Formula; Symmetry; System; Functional; Remark; ⁶⁹Ga isotropic hyperfine coupling [MHz]; ⁶⁹Ga anisotropic hyperfine parameter b (A∥ = a + 2b) [MHz]
wurtzite GaN; P63mc; Fe on Ga's site next to Sn on Ga's site, charge 0, spin 2, about Cs symmetry, nucleus: Ga with 4 N at 1.90 to 1.97 Å, 3.2 Å from the atom with the most spin, mean of 2 alike; HSE; the isotropic part lacks core polarization; 6.19; 0.56